Crystal  Space group  Functional  Result
La₂AsSe  I4₁/amd  r2SCAN+rVV10  nearest neighbours (La–As) 3.02 Å; nearest neighbours (La–Se) 3.06 Å
Cs₃Nb₂S₁₁  P2₁/c  r2SCAN+rVV10  nearest neighbours (S–S) 2.08 Å; nearest neighbours (Nb–S) 2.22 Å; nearest neighbours (Cs–S) 3.40 Å
NaZr₂F₈  C2/m  DFT (r2SCAN)  nearest neighbours (Zr–F) 2.16 Å; nearest neighbours (Na–F) 2.45 Å
AmSiF7  P21  DFT (r2SCAN)  nearest neighbours (Si–F) 1.68 Å; nearest neighbours (Am–F) 2.28 Å
InPuO4  Cmmm  r2SCAN+U  nearest neighbours (Pu–O) 2.07 Å; nearest neighbours (In–O) 2.14 Å
InSb3  Cmcm  r2SCAN+rVV10  nearest neighbours (Sb–Sb) 2.86 Å; nearest neighbours (In–Sb) 2.98 Å
Sc₄CuC₂Sb  P6̄m2  DFT (r2SCAN)  nearest neighbours (Sc–C) 2.27 Å; nearest neighbours (Sc–Cu) 2.79 Å; nearest neighbours (Sc–Sb) 3.11 Å
ordered Mg₀.₅Zn₀.₅In  R3m  DFT (r2SCAN)  nearest neighbours (Mg–Zn) 2.81 Å; nearest neighbours (Zn–In) 2.87 Å; nearest neighbours (Mg–In) 3.09 Å